Computed values

Within r2SCAN+rVV10, a free-standing (100) film of 6 cation layers cut from monoclinic (P21/c) HfO2 (with 2 NH3 taken up on each face per 27 Å² cell) (remark: not checked against measurements) is found to have a surface energy (mean of both faces, relative to the crystal and free NH3 at 0 K) of 0.52 J/m2, an energy relative to the bulk monoclinic (P21/c) phase and free NH3 at 0 K of 147.7 meV per cation and an energy change from the bare film (per NH3 taken up, negative if favorable) of -1.426 eV.

Within one-shot HSE06 on r2SCAN+rVV10 orbitals and geometries, an unsupported 6-cation-layer (001) slab cleaved from ferroelectric o-ZrO₂ (Pca21) (polar c axis, -3% in-plane biaxial strain, 1 OH⁻ on the P+ face and 1 H⁺ on the P− face per 25 Å²) (remark: not checked against measurements) is found to have a surface energy (mean of both faces, relative to the equally strained crystal and free H2O at 0 K) of 1.17 J/m2, an energy relative to the bulk monoclinic (P21/c) phase without strain and free H2O at 0 K of 453.9 meV per cation and an energy of the equally strained crystal that it was cut from relative to the bulk monoclinic (P21/c) phase without strain of 147.2 meV per cation.

a free-standing (-111) film of 3 cation layers cut from monoclinic (P21/c) Hf0.5Zr0.5O2 (Hf and Zr in alternate planes, with 4 × (O replaced by 2 F) on each face per 44 Å² cell) was studied in r2SCAN on r2SCAN+rVV10 geometries (remark: not checked against measurements), where its surface energy (mean of both faces, relative to the crystal and free HF and H2O at 0 K) equals -1.23 J/m2, its energy relative to the bulk monoclinic (P21/c) phase and free HF and H2O at 0 K equals -563.0 meV per cation, its energy change from the bare film (per O replaced by 2 F, taking up HF and giving off H2O, negative if favorable) equals -1.667 eV and its magnitude of the difference between its faces' vacuum levels equals 0.02 eV.